DFT results

compound; system; theory; mean Bader charge on Ti atoms [e]; mean Bader charge on Hf atoms [e]; mean Bader charge on Zr atoms [e]; mean Bader charge on O atoms [e]
polar orthorhombic (Pca21) Hf₀.₅Zr₀.₅O₂ with Ti on 12.5% of the cation sites; clamped to the polar phase's (111) plane at 0% biaxial strain, in its own lowest orientation, one quasi-random Hf14Zr14Ti4O64 cell; r²SCAN+rVV10; 2.36; 2.73; 2.69; -1.33